DFT results

r2SCAN meta-GGA gives Al at the Cu(111)‖3C-SiC(111) coincidence interface, SiC being Si-terminated (ground-state solute site, one solute per 0.72 nm² of interface, lattice-matched at 13:9 surface cells with a 13.9° twist, SiC strained by -1.4% and -1.4%) (remark: an idealized interface, with no sites tried inside the SiC) a shortest Al-Cu distance from the solute of 2.54 Å, a Bader charge of the Al solute of 1.72 e and a Voronoi volume of the Al solute of 11.7 Å³.